Calculated properties

monoclinic HfO2 (P21/c), Lu on Hf's site next to a vacancy of O, charge 0, spin 1/2, on the O site with 3 Hf at a mean 2.08 Å, about C1 symmetry, nucleus: O with 2 Hf at 2.02 to 2.04 Å and 1 Lu at 2.21 Å, 3.67 Å from the atom with the most spin; PBEsol on HSE06 geometries; ¹⁷O A$_{iso}$ -8.08 MHz; ¹⁷O anisotropic hfi parameter (A∥ − a)/2 -1.94 MHz; ¹⁷O quadrupolar coupling constant C$_{Q}$ 1.03 MHz; N↑ − N↓ in the atom's Voronoi cell 0.032 electrons
the reaction CH3OH* → CH3* + OH* on Ru(10-15) precovered with 0.6 cymene per nm², 1.69 nm² cell, cymene: p-cymene; r2SCAN+rVV10//rev-vdW-DF2 (remark: the same calculation in rev-vdW-DF2 missed its lab check on clean surfaces' barriers; the search may have missed a lower arrangement of the layer; the clean surface was searched harder than the layer; the clean surface's cell may differ in width); change in transition-state energy from the clean surface, with both energies relative to the gas 0.53 eV
ordered GeSe$_{0.75}$S$_{0.25}$ (P$\bar{1}$), Cr at the Ge position (Cr$_\text{Ge}$), an ordered alloy, on the 2i site with 1 S + 2 Se neighbours at a mean 2.53 Å, in the growth that favours it most, with chemical potentials relative to the elements of -1.76 eV for Cr and 0 eV for Ge; r2SCAN+rVV10 with HSE06 band edges (remark: the defect may not keep this charge in a larger cell; not checked against measurements); energy of formation for net charge -2 with the electron chemical potential at the VBM 4.37 eV
the reaction MoCl4* → MoCl3* + Cl* on Si-terminated tetragonal MoSi2(112) precovered with 6.5 CH3 per nm², 1.24 nm² cell; r2SCAN+rVV10//rev-vdW-DF2 (remark: the same calculation in rev-vdW-DF2 missed its lab check on clean surfaces' barriers; the surface itself rearranges; the layer rearranges into a higher form than its reference, and a lower one may exist; the layer has a lower arrangement that the search missed; may include a further rebuilding of the surface); forward activation barrier from the adsorbed reactant 0.50 eV